Simulation summary

According to MACE-MPA-0 (machine-learned potential), YScSi2O7 [No. 5] has an energy of mixing from Sc2Si2O7 and Y2Si2O7 in the C2/m structure of -0.011 meV/atom.